DFT results

formula	symmetry	case	functional	result
CaCo2Sn7	I4/mmm	-	r2SCAN+rVV10	formation enthalpy -0.12 eV per atom
Ge<sub>5</sub>Si<sub>2</sub>	R3m	at p = 4.5 GPa	r2SCAN meta-GGA	directional harmonic mean hole mass ⟨1/m<sub>h</sub>*⟩⁻¹ 0.128 mₑ
Ru<sub>5</sub>NiSi<sub>6</sub>	C2/m	+2% uniaxial strain parallel to [010]	r2SCAN meta-GGA	V/N 12.3 Å³/atom
Pb<sub>4</sub>AtI<sub>7</sub>	Cm	-	r2SCAN meta-GGA	m<sub>e</sub>* 0.34 mₑ